a Ge dangling bond (backed by two Si and one Ge) with added OH near the interface of SiO2 on relaxed Si0.5Ge0.5(001), 0.5 Å into the Si0.5Ge0.5 from interface 2 by hybrid DFT (HSE06) (remark: one site in one model; the site was built around H, so may be tight; a lower structure may be missing; the passivant doesn't stay bonded at the defect; the defect moves or rebonds away from this site; its rebonding leaves an atom further out short of a bond; its depth differs with its charge; not checked against measurements) -> Eb (positive if bound) relative to an isolated OH radical at fixed charge -1 2.31 eV
NiAl (nickel monoaluminide) (Pm-3m), adsorbed N* on the (110) facet, N at the step of the unreconstructed (5 4 -1) vicinal (step line [1-11], 10.5 Å terraces, 9.9 Å of step per N), neighbours 1 edge Al, 1 terrace Al, 1 foot Ni and 1 foot Al by DFT (PBEsol) (remark: converged only to about 0.04 eV) -> work-function shift Δφ with respect to the clean surface -0.03 eV
short-circuited Ir(111)/Hf0.5Zr0.5O2(111)/Ir(111) capacitor with the film in the ferroelectric Pca2_1 phase, 6 cation planes thick, ordered alloy, fcc Ir strained to fit the film, abrupt single-domain model, polarization counted from cubic fluorite, with 1/2 F added for each outermost cation at its top interface, polarized toward the top interface, at the interface that the polarization points toward by r2SCAN+rVV10 (remark: not checked against measurements; the film reconstructed here) -> interfacial separation (outermost film cations to first electrode plane) 2.99 Å, interface-plane rumpling on the electrode side 0.13 Å, area-normalized Bader charge of the adjacent half-electrode 0.89 e/nm², average Bader charge of the film's outermost F atoms -0.78 e, average Bader charge of the film's outermost O atoms -1.21 e, maximum F–cation rumpling at the film's termination (positive for F outward) 0.85 Å
free-standing (110) slab of monoclinic (P21/c) Hf0.5Zr0.5O2 with 8 cation layers, cations ordered in alternating Hf and Zr planes, 3 HF per surface, in-plane cell area 38 Å² by one-shot HSE06 on r2SCAN+rVV10 orbitals and geometries (remark: this method missed its lab check; sensitive to the arrangement of H; the k-mesh can miss a band edge) -> depth of the bulk valence band maximum below the higher of the two surface vacuum levels 8.81 eV, ionisation potential from the bulk valence band maximum at the lower-vacuum-level face 8.69 eV
reaction Ir(cyclo[CCH2CH2CHCHCH2CH2CH])* → Ir* + cyclo[CCH2CH2CHCHCH2CH2CH]* on Ir(211) precovered with 3.7 O per nm², simulation cell of 1.09 nm² in the surface plane by rev-vdW-DF2 (remark: this method missed its lab check on clean surfaces' barriers; no saddle, and the path may rise further) -> maximum energy along the proposed reaction path, relative to the adsorbed reactant 2.60 eV, peak energy of the proposed pathway relative to the adsorbed products at infinite separation 1.63 eV
GaSb (gallium(III) antimonide), defect pair of substitutional Be on the Ga site and a Sb-site vacancy (Be_Ga–V_Sb), global-minimum configuration found for each charge state by DFT (r2SCAN) (remark: not checked against measurements) -> relaxation volume in charge state 0 -25.7 Å^3, minimum dE_f/dε over defect orientations for biaxial tensile strain in the (001) plane, charge state 0 68 meV/%, max. slope of formation energy vs. (001) biaxial tensile strain across orientational variants of the defect, charge 0 159 meV/%, strain derivative of the defect formation energy for uniaxial stress along [110] (tensile strain positive), charge state 0, minimum over defect orientations 13 meV/%, dE_f/dε for uniaxial stress ∥ [110] (ε > 0 in tension, q = 0, max. over orientations) 141 meV/%
monoclinic hafnium(IV) oxide, defect pair of substitutional In on the Hf site and substitutional N on the O site (In_Hf–N_O), charge -1, spin 1/2, on the O site with 3 Hf at a mean 2.08 Å, about C1 symmetry, nucleus: O with 3 Hf at 2.04 to 2.14 Å, 2.81 Å from the atom with the most spin by hybrid DFT (HSE06) (remark: this charge is never the stable one) -> ¹⁷O hyperfine coupling (Axx + Ayy + Azz)/3 -8.66 MHz, ¹⁷O dipolar hyperfine coupling T (A∥ = a_iso + 2T) -5.07 MHz, oxygen-17 quadrupole coupling constant (QCC) -0.68 MHz, electric field gradient asymmetry parameter 0.51, net spin within the atom's Voronoi cell 0.030 electrons, atomic s spin population ρs (PAW sphere) 0.001 electrons
single Ar atom inserted into amorphous MoN, in one cell, at the highest saddle of the easiest endless path, with nearby atoms Mo 2.30, N 2.39, N 2.42, Mo 2.50, N 2.51 Å away, without zero-point energy by PBEsol on rescaled r2SCAN geometries (remark: not checked against measurements; a saddle's energy may be too low, if the glass itself settled; for H in metallic glasses such barriers are mostly above the measured ones; a learned potential made the glass) -> activation energy of permeation per atom, from Ar gas 7.47 eV